Calculated properties

## interstitial C near the interface of SiO2 on 4H-SiC(1-100), 5.1 Å into the amorphous SiO2 from interface 2, bonded to 1 O + 1 Si at charge +2, bonded to 1 O + 2 Si at charge -2
r²SCAN results
remark: one site in one model; shallow levels aren't counted; includes a wider rearrangement of the stack; the defect moves or rebonds away from this site
stable charge state at the VBM of 4H-SiC: 2 e
thermodynamically stable charge state with the Fermi level at the 4H-SiC CBM: 0.00 e

## hydroxylated wurtzite ZnO(10-10) slab with surface densities of 3.0 terminal OH, 3.0 bridging OH and 3.0 H2O per nm², Cl atom (in Cl3Ti; bonded to Ti; one of 3 alike) of the adsorbed product of the step O-H* + TiCl4 → O-TiCl3* + HCl, adsorbed at a surface density of 0.75 × 10¹⁴ per cm²
PBEsol ΔSCF on r2SCAN+rVV10 geometries results
remark: not checked against measurements; the product may have lower forms
Cl 2p3/2 binding energy shift relative to Cl bonded to Ti in gas-phase TiCl4: -3.54 eV

## SiO2 on Si0.75Ge0.25(001) strained to the silicon lattice, Si dangling bond (backed by two Si and one Ge, a centre of the Pb family) with added NH2 near the interface, d_int = 0.9 Å (in Si0.75Ge0.25, from interface #1)
r²SCAN results
remark: one site in one model; the site was built around H, so may be tight; a lower structure may be missing; not checked against measurements
passivation energy relative to molecular N2 and H2, EF at Si0.75Ge0.25 mid-gap, negative when exothermic: -2.24 eV
passivation reaction energy (negative if exothermic) from NH3, releasing 1/2 H2, Fermi level at mid-gap of Si0.75Ge0.25: -1.25 eV

## amorphous In-Ga oxide (In:Ga = 1:2), Ga atom (bonded to 4 O; 3.83 Å from the defect) at an O vacancy (charge 0; the missing O was bonded to 3 In and 1 Ga; nearest metals In at 1.7 Å, Ga at 2.1 Å, In at 2.3 Å, In at 2.4 Å and Ga at 3.0 Å)
LAK on r2SCAN geometries results
remark: such values missed their lab check; a learned potential made the glass
C_Q(⁷¹Ga): -21.2 MHz

## TiAlN2 [I4_1/amd, no. 141], Br trapped at a vacancy of N, Br adjacent to 3 Al, 3 Ti, 10 N
r²SCAN results
remark: rough, from a coarse k-mesh
Ω_rel: 17.0 Å³

## TiN [Fm-3m], Ir on N's site
optB86b-vdW on r2SCAN geometries results
remark: not checked against measurements
Ir impurity formation energy, referenced to bulk Ir and N2: 7.74 eV

## zinc-blende BP [F-43m], interstitial Ta, charge +1, no free-carrier scattering, 1e20 defects/cm³
HSE06 (partly with r2SCAN force constants) + T-matrix and Boltzmann transport results
remark: the same calculation in r2SCAN missed its lab check on dopants that give free carriers; from a small supercell, whose images affect the defect strongly
lattice thermal conductivity at 300 K with defect scattering from force-constant changes only (defect mass neglected): 121 W/m-K

## Si(001)-(2×1) slab with the remaining surface sites passivated by hydrogen, band of the antisymmetric deformation of GeH3 bonded to Si (mixed with the antisymmetric deformation of GeH3 bonded to Ge; 2 modes per cell) at the reacting site after the step Ge2H6(g) → GeH3* + GeH3* (at the two atoms of one dimer (bare Si and bare Ge)), cell covering 2.4 square nanometres
r2SCAN+rVV10 results
remark: the product may have lower forms
relative contribution of the named vibration to the band: 56 %

## amorphous form of Ga2O3, Ga atom (bonded to 4 O; 3.31 Å from the defect) at an O vacancy with one H 3.0 Å away (charge -1; as H on metal; the missing O was bonded to 3 Ga; the metals nearest to the vacant site are Ga at 1.0 Å, Ga at 1.8 Å, Ga at 2.5 Å, Ga at 3.0 Å and Ga at 3.2 Å)
r²SCAN results
remark: such values missed their lab check; a learned potential made the glass; metals trap two of the electrons; includes a lasting rearrangement of the glass
C_Q(⁷¹Ga): 11.6 MHz
ηQ: 0.18

## polar Pca2₁ HfO2 with cation-site fractions of 3.12% Sr and 3.12% Mo, cell relaxed to zero stress, single Hf30SrMoO64 SQS, all units switched together via the tetragonal structure
r2SCAN+rVV10 results
remark: not checked against measurements
barrier height for polarization switching: 57.7 meV per formula unit
ΔE between final and initial polarization states, E_final − E_initial, with dopants kept on their original sites: -7.6 meV per formula unit
spontaneous polarization Ps (half the switched charge along c): 52.9 μC/cm2

## polar orthorhombic Hf0.25Zr0.75O2 (space group 29) with a cation-site Si fraction of 3.12%, unstressed, disorder represented by a single Zr24Hf7SiO64 quasirandom cell
HSE06 on r2SCAN+rVV10 geometries results
remark: not checked against measurements
theoretical VBM–CBM gap (counting any defect levels): 5.6 eV

## rutile SnO2, substitutional copper impurity at the tin site, charge 0, spin 3/2, about C2v symmetry, nucleus: Cu with 6 O at 1.92 to 2.08 Å, part of the defect and with the most spin
DD-PBE0 on HSE06 geometries results
remark: the ground state is unsure
Voronoi atomic spin population ρ: 1.090 electrons

## gaseous HfCl3(OEt), name: trichloro(ethoxo)hafnium
G0W0@ωB97X-D3(BJ)//ωB97X-D3(BJ) results
remark: not checked against measurements
binding energy of occupied level 7, counted from the highest, with levels of like energy grouped: 13.6 eV
binding energy of occupied level 8, counted from the highest, with levels of like energy grouped: 14.1 eV
binding energy of occupied level 9, counted from the highest, with levels of like energy grouped: 14.3 eV
binding energy of occupied level 10, counted from the highest, with levels of like energy grouped: 15.3 eV
binding energy of occupied level 11, counted from the highest, with levels of like energy grouped: 16.8 eV
binding energy of occupied level 12, counted from the highest, with levels of like energy grouped: 17.0 eV

## lone Au ad-atom on W(100)
transition-state theory on PBEsol with r2SCAN+rVV10's prefactor results
remark: the same calculation in r2SCAN+rVV10 missed its lab check on barriers
site-to-site jump frequency per path along the second-easiest direction at 25 °C: 530 s⁻¹
site-to-site jump frequency per path along the second-easiest direction at 100 °C: 40000 s⁻¹
site-to-site jump frequency per path along the second-easiest direction at 250 °C: 5.6e+06 s⁻¹
site-to-site jump frequency per path along the second-easiest direction at 400 °C: 8.6e+07 s⁻¹

## calcium and tantalum co-doped HfO2, monoclinic P21/c polymorph, 6.25% and 12.5% of cation sites respectively, unstressed, disorder represented by a single Hf26Ta4Ca2O64 quasirandom cell
r²SCAN results
remark: not checked against measurements
ΔE relative to the polar Pca2_1 phase: -73.9 meV per formula unit

## gaseous NiPr, name: isopropylnitrene
binary-encounter-Bethe (BEB) theory on G0W0 levels//ωB97X-D3(BJ) results
remark: not checked against measurements
total EI cross section (12 eV): 0.126 Å²
total EI cross section (15 eV): 0.853 Å²
total EI cross section (20 eV): 3.09 Å²
total EI cross section (30 eV): 6.54 Å²
total EI cross section (50 eV): 9.51 Å²
total EI cross section (70 eV): 10.2 Å²